Task: estimate the r²SCAN+rVV10 result for Na2VCl6 (R-3).
Answer: density 2.46 g/cm³, energy above competing phases 20 meV/atom and cohesive energy 3.43 eV/atom